First-principles data

When orthorhombic CeCuZn (Imm2) is calculated with SCAN, the electronic density of states near the Fermi level (within about 0.2 eV) is 1.703 states/eV per atom, the spin polarisation of the electronic states near the Fermi level is 53.73 % and the maximum spin magnetic moment on a single atom is 0.493 μ_B. We ran LAK on hcp Cu (P63/mmc) (+2.25% biaxial strain in the (10-10) plane) and found that its electronic density of states near the Fermi level (within about 0.2 eV) is 0.310 states/eV per atom and its average band velocity magnitude at E_F is 10.26 10⁵ m/s. We ran rigid-ion Morse (force field) on monoclinic SnGe2SiO8 (C2/m) (remark: without LO-TO splitting) and found that its highest optical phonon frequency at Γ is 961 1/cm. We ran DFT (LDA) on HgMg2SeTe2 (I-4m2) and found that its ΔE_f is -0.7 eV per atom. We ran DFT-r2SCAN on trigonal ZrGeSi2O8 (P3m1) (same cell size and shape as TiGeSi2O8) and found that its ⟨d_NN⟩ is 1.641 angstrom and its mean bond length between the Zr site and its 4 nearest neighbours is 1.877 angstrom. When rhombohedral InAlPSb (R3m) is calculated with revPBE+D3(BJ), the electronic density of states near the Fermi level (within about 0.2 eV) is 0.383 states/eV per atom. When rhombohedral Cs2Mn3PbF12 (R-3m) is calculated with PBE+U, the ΔE_f is -2.9 eV per atom. We ran Tersoff (force field) on monoclinic ordered Si0.125Ge0.875 (Cm) ((010) plane strained biaxially by +2%, remaining dimensions unchanged) and found that its strain energy is 10.43 meV atom⁻¹ and its direction-averaged in-plane stress σ_ip (positive for tension) is 3.585 GPa. We ran DFT-PBE on monoclinic Sc2TaNbO8 (P2) (+2.25% shear deformation between [010] and [100]) and found that its m_e* is 2.09 m₀. When monoclinic ordered InAs0.25Sb0.75 (Cm) (P = 0.5 GPa) is calculated with DFT-r2SCAN, the lattice parameter along the a axis is 15.06 angstrom, the cell length b is 4.546 angstrom, the unit-cell parameter c is 7.865 angstrom, the volumetric mass density is 5.636 g/cm3, the ⟨d_NN⟩ is 2.734 angstrom and the mean bond length between the In site and its 4 nearest neighbours is 2.783 angstrom. When CsCr2P2 (I4/mmm) is calculated with PET-OMat-S (machine-learned potential) (remark: without LO-TO splitting), the highest optical phonon frequency at Γ is 369 1/cm. We ran DFT-PBE on tetragonal ordered InAs0.5Sb0.5 (P-4m2) (-2.25% (100) biaxial strain) and found that its strain energy is 8.810 meV atom⁻¹ and its direction-averaged in-plane stress σ_ip (positive for tension) is -1.943 GPa.